Within PET-MAD-S 1.6 (machine-learned potential), HfZrNbN3 (P3m1) (ε_biax = +3.6% in the (10-10) plane, all other strains zero) is found to have an energy relative to the unstrained cell of 45.08 meV/atom and a mean in-plane stress, positive in tension of 16.33 GPa.
A free-standing 2D crystal of Cr4S3OBr4 (ε_biax = +2% in plane) was studied in PET-OMat-S (machine-learned potential), where its energy relative to the unstrained cell equals 6.707 meV/atom and its mean in-plane stress, positive in tension equals 1.877 N/m.
A free-standing 2D crystal of PbFI (ε_biax = +1.5% in plane) was studied in vdW-DF-cx, where its energy relative to the unstrained cell equals 2.400 meV/atom and its mean in-plane stress, positive in tension equals 0.828 N/m.
Within MACE-MPA-0 (machine-learned potential), MgZnO2 (P3m1) (+1.6% uniaxial strain along [0001]) is found to have an energy relative to the unstrained cell of 1.222 meV/atom and a uniaxial stress, positive in tension of 2.046 GPa.